Crystal  Symmetry  System  Method  Remark  Result
ZrTiTe3  P-1  Se substituting for Te (4-fold site), 1 in 18  HISS  -  density of states within about 0.4 eV of the Fermi energy 0.166 states/eV per atom
Hf<sub>2</sub>TiTaN  P4/mmm, #123  Zr replacing Hf (ZrHf), 1 in 12  r2SCAN  -  density of states within about 0.4 eV of the Fermi energy 0.659 states/eV per atom
AgCu<sub>7</sub>  Fmmm, #69  Li replacing Ag (LiAg), 1 in 4  PBEsol  -  density of states within about 0.4 eV of the Fermi energy 0.298 states/eV per atom
Co<sub>5</sub>Cu<sub>2</sub>Al<sub>7</sub>  P4/mmm, #123  Ir replacing Co (IrCo) (site 2 of 3), 10% Ir  r2SCAN  -  density of states within about 0.4 eV of the Fermi energy 0.363 states/eV per atom
Hf<sub>5</sub>Ti<sub>2</sub>C<sub>7</sub>  P-1, #2  Na replacing Hf (NaHf) (site 3 of 3), 1 in 10  r2SCAN  -  density of states within about 0.4 eV of the Fermi energy 0.256 states/eV per atom
V<sub>3</sub>Pd<sub>6</sub>Cu<sub>2</sub>Ag  Cmmm, #65  -  r2SCAN  -  density of states within about 0.4 eV of the Fermi energy 0.829 states/eV per atom; enthalpy of mixing ΔH<sub>mix</sub> from the P4/mmm end members VPd<sub>2</sub>Ag and VPd<sub>2</sub>Cu 16.45 meV atom⁻¹
Ag2Cr3TaS8  R-3m  neutral Cr-on-Ag antisite, 28-atom cell  PBEsol  doubtful: the moment doesn't fit the electron count, so bands are partly filled on this k-mesh  density of states within about 0.4 eV of the Fermi energy 0.330 states/eV per atom; degree of spin polarisation around E<sub>F</sub> 23.77 %; total magnetic moment per cell 19.9 Bohr magnetons; maximum local spin moment 3.069 Bohr magnetons
AgInGa<sub>2</sub>  P4/mmm, #123  neutral Ga-on-Ag antisite defect (GaAg), 32-atom cell  r2SCAN  -  density of states within about 0.4 eV of the Fermi energy 0.349 states/eV per atom
V<sub>2</sub>GaC MAX phase  -  Al replacing Ga (Al<sub>Ga</sub>), 1 in 8  HSE06  -  density of states within about 0.4 eV of the Fermi energy 0.406 states/eV per atom
YNiAl<sub>4</sub>  P2<sub>1</sub>/m, #11  neutral Y-site vacancy (VY), 24-atom cell  r2SCAN  -  density of states within about 0.4 eV of the Fermi energy 0.319 states/eV per atom
Y<sub>8</sub>P<sub>3</sub>Se<sub>4</sub>S  R-3m, #166  neutral native P interstitial (P<sub>i</sub>), 32-atom cell  PBEsol  -  density of states within about 0.4 eV of the Fermi energy 0.264 states/eV per atom
Sc<sub>2</sub>IrO<sub>6</sub>  P4<sub>2</sub>/mnm, #136  neutral O-site vacancy (VO) (site 1 of 2), 36-atom cell  r2SCAN  -  density of states within about 0.4 eV of the Fermi energy 0.598 states/eV per atom
Zr<sub>2</sub>S  P6<sub>3</sub>/mmc, #194  Sn replacing Zr (SnZr), 1 in 16  OFR2  -  density of states within about 0.4 eV of the Fermi energy 0.527 states/eV per atom
Ca2ScCu9  C2/m  -  vdW-DF2  -  density of states within about 0.4 eV of the Fermi energy 0.579 states/eV per atom
CaY<sub>2</sub>HfP<sub>4</sub>  P2/m, #10  neutral Y-site vacancy (VY) (site 2 of 2), 32-atom cell  HISS  -  density of states within about 0.4 eV of the Fermi energy 0.280 states/eV per atom
Ag<sub>7</sub>AuAlGeSb  Cm, #8  -  SOGGA11  -  density of states within about 0.4 eV of the Fermi energy 0.330 states/eV per atom